First-principles data

When RbLiMg(BH4)4 [Aea2] is calculated with r²SCAN+SOC, the valence spin splitting is 0.00 meV and the conduction spin splitting is 0.00 meV.
When SrSnOTe [Pnma] is calculated with r²SCAN+SOC, the valence spin splitting is 0.00 meV, the valence spin splitting coefficient α is 0.00 eV Å, the conduction spin splitting is 0.00 meV and the conduction spin splitting coefficient α is 0.00 eV Å.
We ran r²SCAN+SOC on Na4HgI4 [I4/m] and found that its valence spin splitting is 0.00 meV, its valence spin splitting coefficient α is 0.00 eV Å, its conduction spin splitting is 0.00 meV and its conduction spin splitting coefficient α is 0.00 eV Å.
When ZrW2O8 (zirconium tungstate) [C2/m] is calculated with r²SCAN+SOC, the valence spin splitting is 0.00 meV, the valence spin splitting coefficient α is 0.00 eV Å, the conduction spin splitting is 0.00 meV and the conduction spin splitting coefficient α is 0.00 eV Å.
We ran r²SCAN+SOC on Ba2PbUO6 [Fm-3m] and found that its valence spin splitting is 0.00 meV, its valence spin splitting coefficient α is 0.00 eV Å, its conduction spin splitting is 0.00 meV and its conduction spin splitting coefficient α is 0.00 eV Å.
When BiAuO2 [P63/mmc] is calculated with r²SCAN+SOC, the valence spin splitting is 0.00 meV, the valence spin splitting coefficient α is 0.00 eV Å, the conduction spin splitting is 0.00 meV and the conduction spin splitting coefficient α is 0.00 eV Å.
When Na2BiScS4 [P2/m] is calculated with r²SCAN+SOC, the valence spin splitting is 0.00 meV, the valence spin splitting coefficient α is 0.00 eV Å, the conduction spin splitting is 0.00 meV and the conduction spin splitting coefficient α is 0.00 eV Å.
We ran r²SCAN+SOC on C3H3Br2Cu2N3 [P63mc] and found that its valence spin splitting is 0.00 meV and its conduction spin splitting is 0.00 meV.
We ran r²SCAN+SOC on MgTa2O6 (magnesium tantalate) [Pmn21] and found that its valence spin splitting is 6 meV, its conduction spin splitting is 28 meV and its conduction spin splitting coefficient α is 0.30 eV Å.
We ran r²SCAN+SOC on KNa2BN2 [I4/mmm] and found that its valence spin splitting is 0.00 meV, its valence spin splitting coefficient α is 0.00 eV Å, its conduction spin splitting is 0.00 meV and its conduction spin splitting coefficient α is 0.00 eV Å.
We ran r²SCAN+SOC on Y3Sc2Al3O12 garnet and found that its valence spin splitting is 0.00 meV, its valence spin splitting coefficient α is 0.00 eV Å, its conduction spin splitting is 0.00 meV and its conduction spin splitting coefficient α is 0.00 eV Å.
When C10H8N6 [P21] is calculated with r²SCAN+SOC, the valence spin splitting is 0.00 meV and the conduction spin splitting is 0.00 meV.